| Compound | Symmetry | Method | Result |
|---|---|---|---|
| rhombohedral Nb$_{2}$AuC | R$\bar{3}$m, rhombohedral | DFT (r2SCAN) | interband ε2 (0.5 eV) 25; interband ε2 (0.75 eV) 41; interband ε2 (1 eV) 34; interband ε2 (1.25 eV) 33; interband ε2 (1.5 eV) 26; interband ε2 (2 eV) 16 |
| BaCu2Al2 | I4/mmm | DFT (r2SCAN) | interband ε2 (0.5 eV) 19; interband ε2 (0.75 eV) 23; interband ε2 (1 eV) 36; interband ε2 (1.25 eV) 23; interband ε2 (1.5 eV) 20; interband ε2 (2 eV) 19 |
| TcAl6 | Cmcm | DFT (r2SCAN) | interband ε2 (0.5 eV) 35; interband ε2 (0.75 eV) 25; interband ε2 (1 eV) 21; interband ε2 (1.25 eV) 24; interband ε2 (1.5 eV) 25; interband ε2 (2 eV) 30 |
| MnNi5Sb | P4/mmm | DFT (r2SCAN) | interband ε2 (3 eV) 13; interband ε2 (5 eV) 7.2 |
| CaRu2Sb2 | I4/mmm | DFT (r2SCAN) | interband ε2 (3 eV) 6.6; interband ε2 (5 eV) 7.4 |
| tetragonal ScNb$_{2}$Pd$_{9}$ | I4/mmm, tetragonal | DFT (r2SCAN) | interband ε2 (0.5 eV) 29; interband ε2 (0.75 eV) 32; interband ε2 (1 eV) 21; interband ε2 (1.25 eV) 25; interband ε2 (1.5 eV) 31; interband ε2 (2 eV) 28 |
| tetragonal Sc$_{2}$AuGa$_{2}$ | P4/mbm, tetragonal | DFT (r2SCAN) | interband ε2 (0.5 eV) 40; interband ε2 (0.75 eV) 41; interband ε2 (1 eV) 29; interband ε2 (1.25 eV) 23; interband ε2 (1.5 eV) 18; interband ε2 (2 eV) 20 |
| NbWTe₄ | Cm | r2SCAN+rVV10 | interband ε2 (3 eV) 12; interband ε2 (5 eV) 12 |
| orthorhombic CuAuAl$_{2}$ | Pmm2, orthorhombic | DFT (r2SCAN) | interband ε2 (0.5 eV) 52; interband ε2 (0.75 eV) 54; interband ε2 (1 eV) 52; interband ε2 (1.25 eV) 56; interband ε2 (1.5 eV) 40; interband ε2 (2 eV) 25 |
| monoclinic SrMg$_{9}$Al$_{3}$ | C2/m, monoclinic | DFT (r2SCAN) | interband ε2 (3 eV) 6.3; interband ε2 (5 eV) 1.5 |
| Ra2LuIrO6 | Fm-3m | DFT (r2SCAN) | interband ε2 (3 eV) 1.3; interband ε2 (5 eV) 1.3 |
| monoclinic SrY$_{4}$S$_{5}$ | C2/m, monoclinic | DFT (r2SCAN) | interband ε2 (0.5 eV) 61; interband ε2 (0.75 eV) 45; interband ε2 (1 eV) 20; interband ε2 (1.25 eV) 8.3; interband ε2 (1.5 eV) 4.6; interband ε2 (2 eV) 1.9 |
| triclinic Au$_{6}$GaSi | P$\bar{1}$, triclinic | DFT (r2SCAN) | interband ε2 (0.5 eV) 106; interband ε2 (0.75 eV) 77; interband ε2 (1 eV) 59; interband ε2 (1.25 eV) 43; interband ε2 (1.5 eV) 32; interband ε2 (2 eV) 19 |
| La3YRu2 | C2/m | DFT (r2SCAN) | interband ε2 (3 eV) 19; interband ε2 (5 eV) 7.4 |
| monoclinic In$_{3}$SnBi | C2/m, monoclinic | r2SCAN+rVV10 | interband ε2 (0.5 eV) 171; interband ε2 (0.75 eV) 129; interband ε2 (1 eV) 87; interband ε2 (1.25 eV) 59; interband ε2 (1.5 eV) 40; interband ε2 (2 eV) 20 |
| Ba2AuSb3 | Fmmm | r2SCAN+rVV10 | interband ε2 (0.5 eV) 12; interband ε2 (0.75 eV) 12; interband ε2 (1 eV) 13; interband ε2 (1.25 eV) 13; interband ε2 (1.5 eV) 15; interband ε2 (2 eV) 17 |